Compound & System & Method & Remark & Change in E$_{ads}$ with respect to the pristine surface (positive = less strongly bound) [eV] \\
\hline
Ru(PF$_3$)(ads) on P-precovered Ru(0001) with an P areal density of 5.9 × 10^14 cm⁻² & lateral cell area: 1.02 nm² & RPBE//rev-vdW-DF2 & the same calculation in rev-vdW-DF2 missed its lab check on clean surfaces; the surface itself rearranges; a bond is so stretched that an adsorbate may be little more than its pieces; a ligand is bound by another atom than usual & -1.17 \\
MoF$_5$(ads) on H-precovered Mo(110) with an H areal density of 10.7 × 10^14 cm⁻² & lateral cell area: 1.12 nm² & optB88-vdW//rev-vdW-DF2 & the same calculation in rev-vdW-DF2 missed its lab check on clean surfaces; an adsorbed state may be short-lived; it may split as it lands & 0.85 \\